First-principles data

| formula | space group | method | volume per atom [Å³/atom] |
|---|---|---|---|
| CaBeF4 | Fmm2 | DFT (PBE) | 12.4 |